KMnBr3 (Pnma): calculated and measured properties

### Density
| source | value | notes |
|---|---|---|
| measured | 3.85 g/cm³ | NH4CdCl3 type, powder, 298 K, pycnometry |
| measured | 3.87 g/cm³ | NH4CdCl3 type, powder, X-ray |
| r²SCAN+rVV10 | 3.98 g/cm³ | calculated |
| r2SCAN | 3.81 g/cm³ | calculated |
| r²SCAN+U | 3.82 g/cm³ | calculated |
| r²SCAN+U+rVV10 | 3.95 g/cm³ | calculated |